Hg2CdSe3 (space group #9) | HSE06 hybrid DFT | calculated minimum vertical gap between the valence and conduction bands: 0.34 eV | calculated fundamental gap including spin–orbit effects: 0.22 eV | mass density: 7.09 g/cc | energy above the lowest-energy combination of other phases: 3 meV per atom
Zn2MoO4(SO3) (space group #4) | HSE06 hybrid DFT | calculated minimum vertical gap between the valence and conduction bands: 5.05 eV | mass density: 3.50 g/cc | energy above the lowest-energy combination of other phases: 65 meV per atom